{"compound": "rhombohedral ScInGa2O6 (scandium indium gallium oxide)", "space_group": "R3", "system": "(0001) in-plane biaxial strain of +2.4%", "method": "DFT (PBE)", "calculated band gap [eV]": 2.29}
{"compound": "monoclinic BaMgF2I2", "space_group": "Cm", "method": "PBE0@PBE", "calculated band gap [eV]": 4.39}
{"compound": "cubic BaF2 (barium fluoride)", "space_group": "Fm-3m", "system": "at the lattice parameters of SrF2", "method": "GW (G₀W₀@PBE)", "calculated band gap [eV]": 10.32, "observed": "unstrained BaF2 (cubic fluorite, Fm-3m): band gap = 11.0 eV"}
{"compound": "FeTaSe4 (iron tantalum selenide)", "system": "atomically thin sheet, uniaxial strain of +3.6% parallel to the shortest primitive vector, no Poisson relaxation", "method": "DFT (PBE)", "calculated band gap [eV]": 0.00}
{"compound": "In3AlO6", "space_group": "R3", "system": "+1.6% biaxial strain in the (0001) plane", "method": "HSE06@PBE", "calculated band gap [eV]": 3.13}
{"compound": "tetragonal CuZnO2 (copper zinc oxide)", "space_group": "P-4m2", "method": "DFT (PBEsol)", "calculated band gap [eV]": 0.00}
{"compound": "SnSi3", "space_group": "Pmn21", "system": "+3.6% shear strain between [010] and [100]", "method": "hybrid DFT (HSE06)", "calculated band gap [eV]": 0.70}
{"compound": "BaCaSn2O6", "space_group": "Fm-3m", "method": "DFT-LDA", "calculated band gap [eV]": 1.47}
{"compound": "rhombohedral Ti2Si4C5", "space_group": "R-3m", "method": "DFT (r2SCAN)", "calculated band gap [eV]": 0.00}
{"compound": "hexagonal tungsten disilicide", "space_group": "P6222", "method": "hybrid DFT (HSE06)", "calculated band gap [eV]": 0.46, "observed": "WSi2 (hexagonal, P6222): band gap = 0.4 eV (film, from temperature dependence of resistivity, resistivity versus temperature)"}
{"compound": "hexagonal VNbN2 (vanadium niobium nitride)", "space_group": "P63/mmc", "system": "at the lattice parameters of VMoN2", "method": "vdW-DF2", "calculated band gap [eV]": 0.00}
{"compound": "GeSn2N4", "space_group": "Pm", "method": "HSE06@PBE", "calculated band gap [eV]": 1.60}